| Crystal | System | Method | Remark | Result |
|---|---|---|---|---|
| a-InGaZnO (In:Ga:Zn = 1:1:2) | O atom (bonded to 1 In, 1 Ga and 3 Zn; to 1 In, 1 Ga and 2 Zn without the defect; 3.93 Å from the defect) at an O vacancy (charge 0; the missing O was bonded to 1 In, 1 Ga and 2 Zn; nearest metals Zn at 1.6 Å, In at 1.9 Å, Zn at 2.3 Å, Ga at 2.5 Å and Zn at 3.2 Å) | r2SCAN meta-GGA | not checked against measurements; a learned potential made the glass; it may ionize in a larger cell; includes a lasting rearrangement of the glass; with the core hole its sign may differ | initial-state O 1s binding-energy shift (relative to its element's mean in the defect-free film) 0.08 eV; initial-state O 1s binding-energy shift (relative to the same atom without the defect) 0.19 eV |
| amorphous In-Ga-Zn oxide (In:Ga:Zn = 10:1:1) | O atom (neighbours In at 2.06 Å (which has 5 O), In at 2.09 Å (6 O), In at 2.10 Å (5 O)), defect-free, quenched sample 1 | r2SCAN meta-GGA | not checked against measurements; a learned potential made the glass | initial-state O 1s binding-energy shift (relative to its element's mean in the defect-free film) -0.02 eV |
| amorphous In-Ga-Zn oxide (In:Ga:Zn = 2:1:1) | O atom (bonded to 1 In and 2 Ga; 2.92 Å from the defect) at interstitial H (charge -1; as H on metal; nearest metals Zn at 1.6 Å, In at 2.1 Å, Ga at 2.7 Å, Zn at 2.8 Å and In at 3.2 Å) | r2SCAN meta-GGA | not checked against measurements; a learned potential made the glass; usually not the lowest form at this charge; without the cell's charged background, about 0.2 eV higher per unit of positive charge; with the core hole its sign may differ | initial-state O 1s binding-energy shift (relative to its element's mean in the defect-free film) 0.09 eV; initial-state O 1s binding-energy shift (relative to the same atom without the defect) -0.08 eV |
| a-In-Zn-O (cation ratio In:Zn = 1:3) | O atom (bonded to 3 Zn; 3.50 Å from the defect) at an O vacancy holding one H (charge -1; as H on metal; the missing O was bonded to 4 Zn; nearest metals Zn at 1.3 Å, Zn at 1.7 Å, Zn at 1.7 Å, Zn at 2.8 Å and In at 3.3 Å) | r2SCAN meta-GGA | not checked against measurements; a learned potential made the glass; it may ionize in a larger cell; metals trap two of the electrons, and in HSE06 such forms are almost never as stable as charge +1; includes a lasting rearrangement of the glass; without the cell's charged background, about 0.2 eV higher per unit of positive charge; with the core hole its sign may differ | initial-state O 1s binding-energy shift (relative to its element's mean in the defect-free film) -0.40 eV; initial-state O 1s binding-energy shift (relative to the same atom without the defect) 0.09 eV |
| a-InGaZnO (In:Ga:Zn = 1:4:1) | O vacancy holding one H (charge -1; with two electrons trapped on metals) | r2SCAN meta-GGA | not checked against measurements; a learned potential made the glass; without the cell's charged background, about 0.2 eV higher per unit of positive charge; with the core hole its sign may differ; some sites may ionize in a larger cell; some sites include a lasting rearrangement of the glass; most sites are probably less stable than at charge +1 | initial-state O 1s binding-energy shift (averaged over the O within 4 Å of the defect, relative to the same atoms without it, mean over 6 sites) -0.13 eV; initial-state O 1s binding-energy shift (averaged over the O within 4 Å of the defect, relative to the same atoms without it, lowest of 6 sites) -0.22 eV; initial-state O 1s binding-energy shift (averaged over the O within 4 Å of the defect, relative to the same atoms without it, highest of 6 sites) 0.04 eV |
| amorphous InGaZnO4 (cooled at 270 K/ps) | O atom (neighbours Ga at 1.78 Å (which has 3 O), Ga at 1.90 Å (4 O), In at 2.26 Å (5 O); 2.83 Å from the defect) at an O vacancy (charge +2; the missing O was bonded to 1 In, 1 Ga and 2 Zn; nearest metals In at 2.2 Å, Ga at 2.4 Å, Zn at 2.4 Å, Zn at 2.5 Å and In at 3.6 Å) | r2SCAN meta-GGA | not checked against measurements; a learned potential made the glass; without the cell's charged background, about 0.2 eV higher per unit of positive charge; with the core hole its sign may differ | initial-state O 1s binding-energy shift (relative to its element's mean in the defect-free film) 1.04 eV; initial-state O 1s binding-energy shift (relative to the same atom without the defect) 0.64 eV |
| a-InGaZnO (In:Ga:Zn = 1:3:6) | O atom (bonded to 2 In and 2 Zn; 3.88 Å from the defect) at an O vacancy holding one H (charge +1; as H on metal; the missing O was bonded to 1 In and 2 Zn; nearest metals Zn at 1.9 Å, In at 2.1 Å, Zn at 2.4 Å, Zn at 3.0 Å and Zn at 3.0 Å) | r2SCAN meta-GGA | not checked against measurements; a learned potential made the glass; without the cell's charged background, about 0.2 eV higher per unit of positive charge; with the core hole its sign may differ | initial-state O 1s binding-energy shift (relative to its element's mean in the defect-free film) -0.03 eV; initial-state O 1s binding-energy shift (relative to the same atom without the defect) 0.04 eV |
| a-InGaZnO (In:Ga:Zn = 2:2:1) | O atom (bonded to 2 In and 1 Ga; 3.73 Å from the defect) at interstitial H (charge -1; as H on metal; nearest metals In at 1.8 Å, In at 2.0 Å, Ga at 2.8 Å, In at 3.1 Å and Zn at 3.2 Å) | r2SCAN meta-GGA | not checked against measurements; a learned potential made the glass; usually not the lowest form at this charge; without the cell's charged background, about 0.2 eV higher per unit of positive charge; with the core hole its sign may differ | initial-state O 1s binding-energy shift (relative to its element's mean in the defect-free film) 0.04 eV; initial-state O 1s binding-energy shift (relative to the same atom without the defect) -0.24 eV |
| amorphous In-Ga-Zn oxide (In:Ga:Zn = 3:1:2) | O atom (bonded to 2 In and 1 Zn; 2.56 Å from the defect) at an O vacancy (charge +2; the missing O was bonded to 3 In; nearest metals In at 2.1 Å, In at 2.2 Å, In at 2.6 Å, In at 2.7 Å and Zn at 3.6 Å) | r2SCAN meta-GGA | not checked against measurements; a learned potential made the glass; without the cell's charged background, about 0.2 eV higher per unit of positive charge; with the core hole its sign may differ | initial-state O 1s binding-energy shift (relative to its element's mean in the defect-free film) -0.20 eV; initial-state O 1s binding-energy shift (relative to the same atom without the defect) 0.07 eV |
| a-In-Ga-O (cation ratio In:Ga = 1:1) | O atom (bonded to 3 In; 3.18 Å from the defect) at an O vacancy (charge +2; the missing O was bonded to 2 In and 1 Ga; nearest metals In at 2.1 Å, In at 2.4 Å, Ga at 2.6 Å, Ga at 3.6 Å and In at 3.7 Å) | r2SCAN meta-GGA | not checked against measurements; a learned potential made the glass; includes a lasting rearrangement of the glass; without the cell's charged background, about 0.2 eV higher per unit of positive charge; with the core hole its sign may differ | initial-state O 1s binding-energy shift (relative to its element's mean in the defect-free film) -0.45 eV; initial-state O 1s binding-energy shift (relative to the same atom without the defect) 0.02 eV |
| a-InGaZnO (In:Ga:Zn = 1:3:2) | O atom (bonded to 1 In, 1 Ga and 1 Zn; 3.61 Å from the defect) at an O vacancy (charge +2; the missing O was bonded to 2 In, 1 Ga and 1 Zn; nearest metals In at 2.1 Å, Ga at 2.2 Å, Zn at 2.5 Å, Zn at 3.6 Å and In at 3.6 Å) | r2SCAN meta-GGA | not checked against measurements; a learned potential made the glass; without the cell's charged background, about 0.2 eV higher per unit of positive charge; with the core hole its sign may differ | initial-state O 1s binding-energy shift (relative to its element's mean in the defect-free film) -0.21 eV; initial-state O 1s binding-energy shift (relative to the same atom without the defect) 0.04 eV |
| a-In-Ga-O (cation ratio In:Ga = 1:5) | O atom (bonded to 2 In and 1 Ga; 3.94 Å from the defect) at interstitial H (charge +1; as a hydroxyl; nearest metals Ga at 2.3 Å, Ga at 2.4 Å, Ga at 2.5 Å, In at 3.1 Å and In at 3.2 Å) | r2SCAN meta-GGA | not checked against measurements; a learned potential made the glass; without the cell's charged background, about 0.2 eV higher per unit of positive charge; with the core hole its sign may differ | initial-state O 1s binding-energy shift (relative to its element's mean in the defect-free film) 0.04 eV; initial-state O 1s binding-energy shift (relative to the same atom without the defect) 0.16 eV |
| amorphous In-Ga-Zn oxide (In:Ga:Zn = 3:1:1) | O atom (bonded to 3 In and 1 Ga; 3.20 Å from the defect) at interstitial H (charge -1; as a hydroxyl; nearest metals Zn at 2.5 Å, Ga at 2.5 Å, Zn at 2.5 Å, In at 2.6 Å and In at 2.8 Å) | r2SCAN meta-GGA | not checked against measurements; a learned potential made the glass; it may ionize in a larger cell; metals trap two of the electrons, and in HSE06 such forms are almost never as stable as charge +1; includes a lasting rearrangement of the glass; without the cell's charged background, about 0.2 eV higher per unit of positive charge; with the core hole its sign may differ | initial-state O 1s binding-energy shift (relative to its element's mean in the defect-free film) 0.42 eV; initial-state O 1s binding-energy shift (relative to the same atom without the defect) 0.11 eV |
| amorphous In-Ga-Zn oxide (In:Ga:Zn = 4:1:1) | O atom (bonded to 3 In and 1 Zn; 2.96 Å from the defect) at an O vacancy holding one H (charge +1; as H on metal; the missing O was bonded to 2 In, 1 Ga and 1 Zn; nearest metals Ga at 2.0 Å, Zn at 2.2 Å, In at 2.4 Å, In at 2.6 Å and In at 2.8 Å) | r2SCAN meta-GGA | not checked against measurements; a learned potential made the glass; without the cell's charged background, about 0.2 eV higher per unit of positive charge; with the core hole its sign may differ | initial-state O 1s binding-energy shift (relative to its element's mean in the defect-free film) 0.39 eV; initial-state O 1s binding-energy shift (relative to the same atom without the defect) 0.23 eV |
| amorphous In-Ga-Zn oxide (In:Ga:Zn = 2:3:1) | O atom (bonded to 2 In and 2 Ga; 3.25 Å from the defect) at an O vacancy (charge +2; the missing O was bonded to 1 In, 1 Ga and 1 Zn; nearest metals In at 2.8 Å, Zn at 2.9 Å, Ga at 3.1 Å, In at 3.3 Å and Ga at 3.5 Å) | r2SCAN meta-GGA | not checked against measurements; a learned potential made the glass; includes a lasting rearrangement of the glass; without the cell's charged background, about 0.2 eV higher per unit of positive charge; with the core hole its sign may differ | initial-state O 1s binding-energy shift (relative to its element's mean in the defect-free film) 0.23 eV; initial-state O 1s binding-energy shift (relative to the same atom without the defect) 0.03 eV |
| amorphous In-Ga-Zn oxide (In:Ga:Zn = 2:1:2) | O atom (bonded to 2 In and 2 Zn; 3.14 Å from the defect) at interstitial H (charge +1; as a hydroxyl; nearest metals Ga at 2.4 Å, In at 2.4 Å, In at 2.7 Å, Zn at 2.8 Å and Zn at 3.0 Å) | r2SCAN meta-GGA | not checked against measurements; a learned potential made the glass; without the cell's charged background, about 0.2 eV higher per unit of positive charge; with the core hole its sign may differ | initial-state O 1s binding-energy shift (relative to its element's mean in the defect-free film) -0.10 eV; initial-state O 1s binding-energy shift (relative to the same atom without the defect) 0.17 eV |
| a-InGaZnO (In:Ga:Zn = 5:1:6) | O atom (bonded to 2 In and 1 Zn; to 2 In and 2 Zn without the defect; 2.28 Å from the defect) at an O vacancy holding one H (charge +1; as H on metal; the missing O was bonded to 1 In, 1 Ga and 1 Zn; nearest metals Zn at 1.8 Å, Ga at 2.0 Å, In at 2.7 Å, Zn at 3.3 Å and Zn at 3.4 Å) | r2SCAN meta-GGA | not checked against measurements; a learned potential made the glass; without the cell's charged background, about 0.2 eV higher per unit of positive charge; with the core hole its sign may differ | initial-state O 1s binding-energy shift (relative to its element's mean in the defect-free film) -0.50 eV; initial-state O 1s binding-energy shift (relative to the same atom without the defect) -0.01 eV |
| amorphous In-Zn oxide (In:Zn = 1:1) | O atom (bonded to 1 In and 2 Zn; 3.56 Å from the defect) at interstitial H (charge -1; as a hydroxyl; nearest metals Zn at 2.4 Å, Zn at 2.4 Å, Zn at 2.5 Å, In at 2.7 Å and In at 3.0 Å) | r2SCAN meta-GGA | not checked against measurements; a learned potential made the glass; it may ionize in a larger cell; metals trap two of the electrons, and in HSE06 such forms are almost never as stable as charge +1; without the cell's charged background, about 0.2 eV higher per unit of positive charge; with the core hole its sign may differ | initial-state O 1s binding-energy shift (relative to its element's mean in the defect-free film) -0.48 eV; initial-state O 1s binding-energy shift (relative to the same atom without the defect) -0.33 eV |
| a-In-Zn-O (cation ratio In:Zn = 5:1) | O atom (bonded to 3 In and 1 Zn; 2.74 Å from the defect) at an O vacancy holding one H (charge -1; as H on metal; the missing O was bonded to 3 In; nearest metals In at 1.9 Å, In at 2.0 Å, In at 2.4 Å, In at 2.7 Å and Zn at 4.0 Å) | r2SCAN meta-GGA | not checked against measurements; a learned potential made the glass; the structure isn't a minimum in HSE06; it may ionize in a larger cell; metals trap two of the electrons, and in HSE06 such forms are almost never as stable as charge +1; without the cell's charged background, about 0.2 eV higher per unit of positive charge; with the core hole its sign may differ | initial-state O 1s binding-energy shift (relative to its element's mean in the defect-free film) 0.14 eV; initial-state O 1s binding-energy shift (relative to the same atom without the defect) -0.19 eV |
| amorphous Ga-Zn oxide (Ga:Zn = 1:1) | O atom (bonded to 2 Ga and 1 Zn; 2.81 Å from the defect) at interstitial H (charge -1; as H on metal; nearest metals Zn at 1.6 Å, Ga at 2.2 Å, Ga at 2.4 Å, Ga at 2.9 Å and Ga at 3.0 Å) | r2SCAN meta-GGA | not checked against measurements; a learned potential made the glass; usually not the lowest form at this charge; without the cell's charged background, about 0.2 eV higher per unit of positive charge; with the core hole its sign may differ | initial-state O 1s binding-energy shift (relative to its element's mean in the defect-free film) 0.10 eV; initial-state O 1s binding-energy shift (relative to the same atom without the defect) 0.00 eV |
| a-InGaZnO (In:Ga:Zn = 4:2:3) | O atom (bonded to 1 In, 1 Ga and 1 Zn; 3.91 Å from the defect) at an O vacancy holding one H (charge +1; as H on metal; the missing O was bonded to 2 In and 2 Ga; nearest metals Ga at 1.8 Å, Ga at 2.1 Å, In at 2.5 Å, In at 2.5 Å and Zn at 3.2 Å) | r2SCAN meta-GGA | not checked against measurements; a learned potential made the glass; without the cell's charged background, about 0.2 eV higher per unit of positive charge; with the core hole its sign may differ | initial-state O 1s binding-energy shift (relative to its element's mean in the defect-free film) -0.12 eV; initial-state O 1s binding-energy shift (relative to the same atom without the defect) 0.01 eV |
| a-InGaZnO (In:Ga:Zn = 1:2:1) | O atom (bonded to 3 Ga; 1.87 Å from the defect) at interstitial H (charge +1; as a hydroxyl; nearest metals Ga at 2.4 Å, Ga at 2.4 Å, Ga at 2.7 Å, Ga at 2.8 Å and Ga at 3.2 Å) | r2SCAN meta-GGA | not checked against measurements; a learned potential made the glass; includes a lasting rearrangement of the glass; without the cell's charged background, about 0.2 eV higher per unit of positive charge; with the core hole its sign may differ | initial-state O 1s binding-energy shift (relative to its element's mean in the defect-free film) 0.42 eV; initial-state O 1s binding-energy shift (relative to the same atom without the defect) 0.71 eV |